Simulation summary

compound, symmetry, functional, D_calc [g/cm³], average nearest-neighbor distance [Å], lattice parameter a [Å], unit-cell edge length c [Å], average Ta-site bond length (first coordination sphere) [Å]
RuTa7, I4/mmm, r²SCAN, 16.38, 2.804, 4.606, 13.07, 2.957